First-principles data

amorphous SiO2 with 4.1 OH per nm², MoCl5 adsorbed on a full inhibitor layer of butanoic acid (bound by nPrCOOH + OH* → C4H7O2* + H2O; 3.4 per nm²), 1.45 nm² cell, gas at 10 Pa by transition-state theory on HSE06-D3(BJ)//r²SCAN+rVV10 (remark: not checked against measurements; one patch of a glass that a learned potential made; the slab has a lower form; with estimated vibrations) -> log10(equilibrium coverage) of the molecularly adsorbed species at 400 °C, as a fraction of sites and with reactions neglected -4.0